Computed values

Formula	Symmetry	Case	Functional	Remark	Electron affinity [eV]
BiSb2GaSe6	-	sheet	GAM	doubtful	4.5
beta-lead(IV) oxide (0 0 1)	P42/mnm, #136	t_film = 6.8 Å	DFT-PBEsol	-	6.7
Zn3SSeTe (1 0 0)	Imm2, #44	t_film = 6.1 Å	DFT-PBEsol	-	3.8
AgSbS2 (silver antimony sulfide)	P2/c, #13	(1 0 0)-oriented surface, t_film = 9.8 Å	DFT-PBEsol	-	4.4
Si2CSn (1 0 0)	Fmm2, #42	t_film = 12.8 Å	vdW-DF2	-	4.2
Cs2RhF4Cl2 (1 0 0)	I4/mmm, #139	t_film = 13.8 Å	DFT-r2SCAN	-	6.3
Sr2CuGaO3S (1 0 0)	P4/nmm, #129	t_film = 5.8 Å	r2SCAN+D4	-	3.0
Cu3Nb2O8 (0 0 1)	P-1, #2	t_film = 17.3 Å	DFT-r2SCAN	not the ground state	6.8
MnRhCl6	C2, #5	sheet, 2 monolayers	rev-vdW-DF2	-	6.3
MgTe (magnesium telluride)	R-3m, #166	sheet, 1 layer thick	rVV10	-	3.3
Po (polonium)	R-3m, #166	(10-10)-oriented surface, t_film = 5.5 Å	DFT-r2SCAN	-	4.1
RbKBrI (1 1 0)	P4/mmm, #123	t_film = 6.9 Å	DFT-r2SCAN	-	1.2
Ba2GaSnAs	P21/m	(100) surface, 15.0 Å film	HSE12s+SOC	-	2.8
GaTaO4 (gallium tantalate)	Pna21, #33	(0 1 0)-oriented surface, t_film = 4.6 Å	DFT-HSE06	-	4.1
Zn2NI	Pnma	(100) surface, 9.5 Å film	DFT-r2SCAN	-	4.3
Na6AsBi (11-20)	P-6m2, #187	t_film = 10.5 Å	optPBE-vdW	-	3.4
La3NOS2 (1 1 0)	C2/m, #12	t_film = 7.8 Å	vdW-DF	-	1.6
SrGeF	-	(11-20) film, film thickness ~8 Å, plane indexed on the ordered lattice, Sn replacing the outermost Ge atoms	DFT-HSE06	-	3.1
HfSe2 (hafnium diselenide)	-	sheet	DFT-PBEsol	-	5.0
Mg2SiO4 (magnesium orthosilicate)	Fddd, #70	(0 0 1)-oriented surface, t_film = 8.1 Å	DFT-HSE06	-	2.9
KIrF6	R-3m	(11-20) surface, 3.8 Å film	r2SCAN+rVV10	-	6.5
HfSnPtSe6	Cm	sheet, 1 layer	r2SCAN+D3(BJ)	-	4.8
AgZnAsO4 (1 0 0)	I-4, #82	t_film = 7.5 Å	TASK	-	4.1
BaMgS2 (1 0 0)	Pmmn, #59	t_film = 12.5 Å	DFT-HSE06	-	1.8